With BEEF-vdW on rescaled rev-vdW-DF2 geometries, we obtain for substitutional Mo at the Si site 2.6 Å below the Si-terminated (011) surface of MnP-type RhSi (indices refer to a cell with b < a < c) (remark: the same calculation in rev-vdW-DF2 missed its lab check on pure metals) a Mo_Si defect formation energy with chemical potentials from solid Mo and solid Si of 2.82 eV.